Computed values

optB88-vdW predicts that PtWGe (Pnma, no. 62) has a theoretical electronic band gap of 0.0 eV.

HSE06 predicts that Nb2Ti (Cmcm, no. 63) (under biaxial strain of +2% in the (100) plane) has a theoretical electronic band gap of 0.0 eV.

HISS predicts that C6H16O14 (P-1) (-1.5% biaxial strain in the (001) plane, other dimensions held) has a theoretical electronic band gap of 7.8 eV.

HSE06 gives Mg4Ba2Si3GeO14 (Pm, no. 6) a theoretical electronic band gap of 5.8 eV.

AM05 predicts that Al4Ru5Ti (P4/mmm, no. 123) (2.5 GPa) has a theoretical electronic band gap of 0.0 eV.

HSE06 gives SnHfSSe3 (Cm, no. 8) (remark: doubtful) a theoretical electronic band gap of 0.3 eV.

PBEsol predicts that Zn2MoTi2Zr (Cmmm, no. 65) (uniaxial [001] strain of +3%, laterally clamped) has a theoretical electronic band gap of 0.0 eV.

GLLB-SC gives CH3Cl3Sn (Pnma, no. 62) a theoretical electronic band gap of 6.2 eV.

LDA gives copper(I) dicyanamide (CuC2N3) (Pnma, no. 62) a theoretical electronic band gap of 2.7 eV.

HISS+SOC gives SnCdAg2STe3 (P1, no. 1) a theoretical electronic band gap of 1.1 eV.

PBEsol predicts that Ni3CoHf4Ge4 (I-42m, no. 121) (under biaxial strain of +1% in the (001) plane) has a theoretical electronic band gap of 0.0 eV.

HISS predicts that ordered LuTe0.5S0.5 (R-3m, no. 166) has a theoretical electronic band gap of 0.0 eV.

r²SCAN gives TaMoNiAl9 (R3) (at 5 GPa) a theoretical electronic band gap of 0.0 eV.

HSE06 predicts that Co3VSe6 (R-3, no. 148) has a theoretical electronic band gap of 0.0 eV.

v2-sregTM gives SrVF6 (R-3m) a theoretical electronic band gap of 0.6 eV.

WC predicts that NiPt2Rh3 (P3m1, no. 156) (remark: not the ground state) has a theoretical electronic band gap of 0.0 eV.

r²SCAN gives Al3GaIn3N7 (R3m, no. 160) a theoretical electronic band gap of 0.9 eV.

mBJ predicts that Zn2Mg2S3Te (R3m, no. 160) has a theoretical electronic band gap of 1.6 eV.

PBE0@PBE gives Li4NCl (R-3m, no. 166) (biaxially strained by +3% in the (10-10) plane, cell otherwise fixed) a theoretical electronic band gap of 3.5 eV.

HSE06 predicts that MoVSi3C5 (P3m1, no. 156) has a theoretical electronic band gap of 0.0 eV.

optPBE-vdW gives TiCu2Sr2Se5 (C2/m, no. 12) a theoretical electronic band gap of 0.0 eV.

PBEsol gives CsCl-type iron monosilicide a theoretical electronic band gap of 0.0 eV. In experiments on FeSi (B20, P213), the band gap is 0.05 eV (at low temperature, approximate).

PBEsol+DMFT gives Li3RhLa4 (Pmm2, no. 25) a theoretical electronic band gap of 0.0 eV.

HSE06+D3 predicts that CH4N2Se (Pmc21, no. 26) has a theoretical electronic band gap of 4.0 eV.

HSE06 predicts that MnHg3Se4 (P-43m) (no spin) has a theoretical electronic band gap of 0.0 eV.

HSE03 gives Pb5CdSeTe5 (P3m1) a theoretical electronic band gap of 1.0 eV.

HSE06+D3(BJ) predicts that Bi2CuLiO2S2 (P-4m2, no. 115) has a theoretical electronic band gap of 1.7 eV.

WC gives Bi2LaLi2Na (P-3m1, no. 164) a theoretical electronic band gap of 0.3 eV.

HSE06 gives Ru2Cu3Ti5 (P3m1, no. 156) (in the unit cell of Ti5Cu3Al2) a theoretical electronic band gap of 0.0 eV.

PBEsol predicts that ordered Ge0.875Si0.125 (P-4m2, no. 115) (biaxially strained by -2.4% in the (001) plane, cell otherwise fixed) has a theoretical electronic band gap of 0.2 eV.

v2-sregTM predicts that Al4In3P4Sb3 (R3m, no. 160) has a theoretical electronic band gap of 0.0 eV.

vdW-DF2 gives Ti4CdMg3N8 (P1, no. 1) a theoretical electronic band gap of 2.2 eV.